La2Al3I12Br3 (space group R-3c) was studied in r²SCAN, where its ρ_calc equals 4.45 g cm⁻³, its energy relative to competing phases equals 49 meV atom⁻¹ and its cohesive energy (E_coh) equals 3.13 eV per atom. Cs2YSb2 (space group Immm, orthorhombic) was studied in r²SCAN, where its mean atomic volume equals 51.2 Å^3/atom. SrW2P2 (space group I4/mmm, tetragonal) was studied in PBE, where its ρ_calc equals 8.60 g cm⁻³, its cohesive energy (E_coh) equals 5.53 eV per atom and its density of states at the Fermi energy equals 0.53 per eV per atom. KCu3S2 (space group P-3m1, trigonal) was studied in HSE06, where its formation energy per atom equals -0.65 eV per atom. Within r2SCAN+rVV10, Cs3MnS4 (space group C2/c, monoclinic) is found to have a maximum atomic magnetic moment μ_max of 3.62 Bohr magnetons, a saturation magnetisation μ_0M_s of 0.00 T, a magnitude of the spin polarization at the Fermi level of 0.0 % and an energy advantage of parallel spin alignment over the best alternative arrangement of -183.3 meV per magnetic atom. In experiments on Zn0.5Fe2.5O4 (alloy, spinel, Fd-3m), the saturation moment per atom is 0.829 μB. ZnFe5O8 (space group R3m) was studied in r2SCAN+U, where its net magnetization equals 1.00 μB per atom. C2Cl4F2 (space group C2/m, monoclinic) was studied in r2SCAN+rVV10, where its formation energy per atom equals -0.79 eV per atom. Within r²SCAN, Cs2CdPdF6 (space group I4/mmm) is found to have a net magnetization of 0.00 μB per atom. Within r2SCANh, Cs2PdAu2(CN)4 (space group P-1) is found to have a computed minimum direct band gap of 3.10 eV, a bandgap calculated with spin–orbit coupling (SOC) of 2.89 eV, a ρ_calc of 4.87 g cm⁻³ and an energy relative to competing phases of 240 meV atom⁻¹. MgFeCrO4 (space group Imma) was studied in PBE, where its formation energy per atom equals -1.98 eV per atom. Within r²SCAN, LaNb3WO12 (space group Pm) is found to have a ρ_calc of 5.48 g cm⁻³, an energy relative to competing phases of 34 meV atom⁻¹ and a cohesive energy (E_coh) of 6.75 eV per atom. MgBeSiO4 (space group I-4, tetragonal) was studied in r²SCAN, where its electronic contribution to the dielectric constant from r2SCAN equals 2.65.